{"formula": "U-Co-Sn compound U₂Co₂Sn", "sg": "#127", "xc": "GGA-PBEsol", "net spin moment [Bohr magnetons per atom]": 0.24}